Calculated properties

| formula | space group | case | theory | remark | isotropic surface stress f (tensile positive) [N/m] |
|---|---|---|---|---|---|
| TlTbSe<sub>2</sub> (10-110) | R-3m, no. 166 | outermost layer Se, subsurface TlTb | r2SCAN+rVV10 | 4f levels left out | 0.3 |